First-principles data

## Ba2CuSe3 (Immm)
DFT (r2SCAN) results
calculated electronic band gap: 0.00 eV

## O2Sc2Te (P63/mmc)
hybrid DFT (HSE06) results
calculated electronic band gap: 0.54 eV

## CuCr2O4 (I41/amd)
r²SCAN+U results
calculated electronic band gap: 0.13 eV

## PtSc (R-3m)
DFT (r2SCAN) results
calculated electronic band gap: 0.00 eV
experiment: PtSc (CsCl type, Pm-3m): band gap 0 eV (a metal, no gap)